Simulation summary

We ran GGA-PBE on tetragonal AgK in No. 123 (remark: doubtful: the cell and its end members may not have kept one structure) and found that its mixing enthalpy (reference states: K and Ag, both in space group Fm3̄m) is 84.00 meV/atom.

When cubic AgK₃ in No. 221 is calculated with RPBE (remark: doubtful: the cell and its end members may not have kept one structure), the mixing enthalpy (reference states: K and Ag, both in space group Fm3̄m) is 71.87 meV/atom.